DFT-r2SCAN run on Mg4CuAg (space group P4/mmm) finished: formation energy = -0.10 eV per atom
PET-OMat-S+D3(BJ) (machine-learned potential) run on Ag4Zn2Si2Se3S5 (space group P1) finished: formation energy = -0.47 eV per atom
DFT-PBEsol run on Ca2GdO3 (space group P-3m1) (remark: not the ground state) finished: formation energy = -2.99 eV per atom
SCAN run on SrPtZnAl2 (space group I4mm) (remark: doubtful: it includes the strain energy of another functional's geometry) finished: formation energy = -0.79 eV per atom
DFT-PBEsol run on RbYSeTe (space group R3m) finished: formation energy = -1.56 eV per atom
r2SCAN+D3(BJ) run on ZrTiTe6 (space group Pm) finished: formation energy = -0.71 eV per atom
PET-OMAD-S (machine-learned potential) run on SrMg2InSn (space group I4mm) finished: formation energy = -0.41 eV per atom
DFT (LDA) run on ZrTi5O3 (space group P31m) finished: formation energy = -2.08 eV per atom
PET-OMat-S (machine-learned potential) run on LuZr3In2 (space group P-3m1) finished: formation energy = -0.25 eV per atom
DFT-PBEsol run on CsNaGe2F6 (space group Pm) finished: formation energy = -2.41 eV per atom
SevenNet-l3i5+D3(BJ) (machine-learned potential) run on In5PAs4 (space group I-4m2) finished: formation energy = -0.17 eV per atom
DFT-PBEsol run on Mg3ZnS4 (space group Cmmm) finished: formation energy = -1.25 eV per atom
DFT-HSE06 run on spinel zirconium(IV) nitride finished: formation energy = -1.65 eV per atom
DFT-PBEsol run on B2NP (space group I-42d) finished: formation energy = -0.52 eV per atom
LAK run on CaAuAg (space group Imm2) (remark: doubtful: it includes the strain energy of another functional's geometry) finished: formation energy = -0.49 eV per atom
DFT (LDA) run on MnCu2Ga (space group Fm-3m) finished: formation energy = 0.06 eV per atom